Calculations on monoclinic Y₆PtTe₅ (C2/m, monoclinic) with r2SCAN+rVV10 yield a nearest neighbours (Y–Pt) of 2.76 Å and a nearest neighbours (Y–Te) of 3.09 Å.